Calculated properties

crystal; case; method; remark; result
β-Si3N4(0001) with mixed OH/NH termination (6.0 and 6.0 groups per nm², respectively); reaction O-H* + HfCp(OMe)3 → O-Hf(C5H5)(OMe)2* + MeOH (HfCp(OMe)3 = (cyclopentadienyl)trimethoxohafnium), supercell area 1.50 nm², p_gas = 10 Pa; transition-state theory on optB88-vdW//r2SCAN+rVV10; "r2SCAN+rVV10 missed its lab check on sticking probabilities; the slab has a lower form"; "log10(r_net / s⁻¹) per site at 150 °C, competing reactions neglected 4.1; log10(r_net / s⁻¹) per site at 250 °C, competing reactions neglected 4.1; log10(r_net / s⁻¹) per site at 350 °C, competing reactions neglected 3.5; log10(r_net / s⁻¹) per site at 450 °C, competing reactions neglected 2.5"
bare W(110) slab; "reaction MoCl5 → MoCl4* + Cl* at a full inhibitor layer of 1,2-ethanedithiol (bound by ethanedithiol → C2H4* + 2 S* + H2; 2.0 per nm²), supercell area 1.48 nm², p_gas = 10 Pa"; transition-state theory on optB88-vdW//r2SCAN+rVV10; "not checked against measurements; from a constrained structure, not a true saddle; the inhibitors move aside, over an unknown barrier; with estimated vibrations"; "log10(r_net / s⁻¹) per site at 250 °C, competing reactions neglected 4.1; log10(r_net / s⁻¹) per site at 400 °C, competing reactions neglected 3.6; log10(r_net / s⁻¹) per site at 550 °C, competing reactions neglected 0.5"
bare Ru(0001) slab; "reaction [C5H6O2]H* + Hf(NMe2)4 → [C5H6O2]Hf(NMe2)3* + HNMe2 (Hf(NMe2)4 = tetrakis(dimethylamido)hafnium) at a full inhibitor layer of acetylacetone (enol) (bound by Hacac → C5H7O2* + ½ H2; 2.5 per nm²), supercell area 1.57 nm², p_gas = 10 Pa"; transition-state theory on optB88-vdW//r2SCAN+rVV10; "not checked against measurements; with estimated vibrations"; "log10(r_net / s⁻¹) per site at 150 °C, competing reactions neglected 0.8; log10(r_net / s⁻¹) per site at 250 °C, competing reactions neglected -0.7; log10(r_net / s⁻¹) per site at 350 °C, competing reactions neglected -1.6"
H-terminated Si(100)-(2×1), one H per surface dimer atom; reaction Si-H* + HfCp2Cl2 → Si-Hf(C5H5)Cl2* + CpH (HfCp2Cl2 = dichlorobis(cyclopentadienyl)hafnium), supercell area 1.18 nm², p_gas = 10 Pa; transition-state theory on ωB97M-V//r2SCAN+rVV10; "r2SCAN+rVV10 missed its lab check on sticking probabilities; with estimated vibrations"; "log10(r_net / s⁻¹) per site at 150 °C, competing reactions neglected -22.4; log10(r_net / s⁻¹) per site at 250 °C, competing reactions neglected -18.4; log10(r_net / s⁻¹) per site at 350 °C, competing reactions neglected -15.7; log10(r_net / s⁻¹) per site at 450 °C, competing reactions neglected -13.7"